Simulation summary

Calculations on a (001) slab of SnMgSi2O6 [C2/c] (5.1 Å thick film) with HSE06 yield an electron affinity χ of 1.99 eV. Calculations on a (110) slab of strontium iron zirconium oxide (SrFe2ZrO6) [Pmn21] (8.8 Å thick film) with r²SCAN (remark: not the ground state) yield an electron affinity χ of 3.72 eV. With HSE06, we obtain for the (110) surface of NaCaP [F-43m] (4.7 Å film) an electron affinity χ of 2.19 eV. With HISS, we obtain for a (11-20) slab of strontium rhodium fluoride (SrRhF6) [R-3m] (7.2 Å thick film) (remark: doubtful: this k-mesh is coarse for a metal) an electron affinity χ of 6.71 eV.